First-principles data

the learned potential PET-OMATPES, at its own relaxed structure and not DFT's run on Ga3Au4MnCs [#8] finished: volume, as a learned potential alone relaxes it = 22.35 Å³ per atom, formation energy, as a learned potential alone relaxes it = -0.314 eV per atom, energy above rivals, as a learned potential alone relaxes it = 30 meV per atom
a learned potential, which relaxed it where DFT didn't run on TlBiFeO3Cl [P4/nmm] finished: volume, as a learned potential alone relaxes it = 16.71 Å³ per atom, formation energy, as a learned potential alone relaxes it = -1.264 eV per atom, energy above rivals, as a learned potential alone relaxes it = 87 meV per atom
the learned potential PET-OMATPES, at its own relaxed structure and not DFT's run on Mn2SiO4 [I-42d] finished: volume, as a learned potential alone relaxes it = 12.27 Å³ per atom, formation energy, as a learned potential alone relaxes it = -2.423 eV per atom, energy above rivals, as a learned potential alone relaxes it = -15 meV per atom
the learned potential PET-OMATPES, at its own relaxed structure and not DFT's run on Fe2C2O7 [#147] finished: volume, as a learned potential alone relaxes it = 14.07 Å³ per atom, formation energy, as a learned potential alone relaxes it = -1.345 eV per atom, energy above rivals, as a learned potential alone relaxes it = 39 meV per atom